DFT results

Task: estimate the optB86b-vdW result for monolayer GaSe on a polar monolayer of α-In2Se3-type In2Te3 (2×2 on √3×√3 cells, rotated by 30°, the polar layer strained to fit, as the polar layer's dipole switches from away from GaSe to toward it) (remark: not checked against measurements; sensitive to the choice of valence shells).
Answer: change in energy 0.61 meV/Å²